DFT results

formula  space group  case  method  remark  phonon-limited resistivity at 300 K [μΩ cm]  measured
MoRuAl  I4mm  -  r2SCAN  -  15.1  -
Ti4GeC2Sb  P-6m2  -  PBEsol  -  20.5  -
La2CuAu  Amm2  on the lattice of La2PtAu  PBEsol  -  65.0  -
W2Nb2CN3  Amm2  -  PBEsol  -  15.6  -
TiCu2Sn  P4/mmm  on the lattice of TiCu2Ge  r2SCAN  -  18.2  -
HfZrSiP  R3m  on the lattice of HfZrAsP  PBEsol  -  83.0  -
Ta5Mo2  R-3m  -  PBEsol  -  13.7  -
Hf2CoPdGe2  P3m1  -  PBEsol  -  71.4  -
ordered Y2Si0.5Ge0.5S  I-4m2  -  PBEsol  -  33.5  -
Mo2RuAl9  P312  -  PBEsol  -  59.1  -
VMo  Pm-3m  1 + 1 superlattice  PBEsol  doubtful: two programs disagree under PBEsol  5.1  -
CaInLaGa  F-43m  -  PBEsol  -  46.8  -
HfNbCN  I4_1md  -  PBEsol  -  27.1  -
ordered Hf0.5Ti0.5N  I4_1/amd  -  PBEsol  -  20.6  -
YZr2B6  P6/mmm  -  PBEsol  -  7.3  -
V2CGe  P6_3/mmc  -  PBEsol  -  22.7  resistivity 36 μΩ cm (300 K)
LaAgPdIn  R3m  -  PBEsol  -  71.4  -
La2CuC  Immm  on the lattice of La2RuC  PBEsol  -  43.1  -
MoRhAl  Imm2  on the lattice of MoRhCu  PBEsol  -  27.3  -
TaMo5  C2/m  -  r2SCAN  -  5.4  -
NbNi  P4/mmm  -  r2SCAN  -  15.2  NbNi (amorphous): resistivity 195 μΩ cm (metallic glass)
CuAl4  R-3m  -  PBEsol  -  5.4  -
Hf2Al  P6_3/mmc  on the lattice of Nb2Al  r2SCAN  -  38.2  -
HfNb2WN4  Pmm2  -  r2SCAN  doubtful  39.6  -